Calculated properties

With r²SCAN, we obtain for MgAg4Zn4 [I4/mmm] an interband ε2 (3 eV) of 8.3 and an interband ε2 (5 eV) of 2.7.